Computed values

[DFT-HSE06] RhCo3Ni2Ga6 (I4/mmm), -3% biaxial strain in the (110) plane: electronic density of states near the Fermi level (within about 0.4 eV) = 0.205 states/eV per atom, spin polarization near the Fermi level = 6.18 %, largest atomic spin magnetic moment = 1.560 Bohr magnetons
[r²SCAN+rVV10] NbPt4Se8Te2 (No. 156), at 1 GPa: electronic density of states near the Fermi level (within about 0.4 eV) = 0.324 states/eV per atom
[DFT-PBEsol] Hf4CoP (P4/mcc), -1.5% uniaxial strain along [001]: electronic density of states near the Fermi level (within about 0.4 eV) = 0.916 states/eV per atom, uniaxial stress (tension positive) = -2.808 GPa
[AM05] TiV3Co4Ge4 (No. 6): electronic density of states near the Fermi level (within about 0.4 eV) = 0.880 states/eV per atom
[TM] Au2InSb (No. 6): electronic density of states near the Fermi level (within about 0.4 eV) = 0.408 states/eV per atom
[DFT-r2SCAN] Ni3Ti-type TiPt3, (10-10) biaxial strain, ε∥ = +1.5%, ε⊥ = 0: electronic density of states near the Fermi level (within about 0.4 eV) = 0.520 states/eV per atom, average in-plane normal stress (+ tensile, − compressive) = 8.207 GPa
[TM] ordered Sc4.5Al1.5N (No. 164) (remark: doubtful: the average over energy may be far from the value at the Fermi level itself, and can even change the other way): electronic density of states near the Fermi level (within about 0.4 eV) = 0.781 states/eV per atom
[DFT (LDA)] Ni5Cu7 (No. 65): electronic density of states near the Fermi level (within about 0.4 eV) = 0.971 states/eV per atom, spin polarization near the Fermi level = -13.59 %, largest atomic spin magnetic moment = 0.196 Bohr magnetons